{"compound": "ZrNbO4", "space_group": "#12", "system": "(001) slab, 6.4 Å slab", "method": "PBEsol", "remark": "doubtful: a missing or small moment may come from starting with too little spin, or none", "work function [eV]": 2.2}
{"compound": "InGa6N7", "space_group": "#146", "system": "neutral point defect N_{i}, supercell of 28 atoms", "method": "mTASK", "net spin moment of the cell [μB]": 1, "largest spin moment on one atom [μB]": 0.328}
{"compound": "Mg3RuRh2Sn3", "space_group": "P-62m", "method": "PBEsol", "volume [Å³ per atom]": 18}
{"compound": "ZrPt5Zn4", "space_group": "#123", "method": "vdW-DF3-opt2", "density of states within about 0.2 eV of the Fermi level [states/eV per atom]": 0.354}
{"compound": "BaPt2Ga2", "space_group": "I4/mmm", "system": "neutral Pt-on-Ga antisite, 25-atom cell, from the pure elements", "method": "r2SCAN", "defect formation energy [eV]": 0.9}
{"compound": "FeCo2PtN", "space_group": "#123", "method": "WC", "density of states within about 0.4 eV of the Fermi level [states/eV per atom]": 0.921, "spin polarisation near the Fermi level [%]": -60.19, "largest spin moment on one atom [μB]": 2.710}
{"compound": "Fe2CoNi3", "space_group": "#65", "method": "HSE03", "density of states within about 0.4 eV of the Fermi level [states/eV per atom]": 0.311, "spin polarisation near the Fermi level [%]": -20.97, "largest spin moment on one atom [μB]": 3.323}
{"compound": "Pd5Cu4", "space_group": "I4/mmm", "system": "(110) surface, 11.4 Å film", "method": "HSE06", "work function [eV]": 4.9}